r2SCAN+rVV10 gives Nd4CS2 [Cmmm] a V/N of 25.7 Å3/atom.
r²SCAN predicts that Co4ZnGa11 [P2/m] has a V/N of 15.2 Å3/atom.